Computed values

Crystal	Space group	System	Functional	Result
InTe	P6₃/mmc	two-dimensional crystal, 3 monolayers	PBE+D3(BJ)	energy of cleavage 0.30 J/m2
RuWO5	Amm2	N substituting for O (next to 2 W), under +0.75% of biaxial strain in the (100) plane (on the ordered crystal's own axes), 20% N	GGA-PBE	mean density of states in a window of roughly ±0.4 eV centred on EF 0.415 states/eV per atom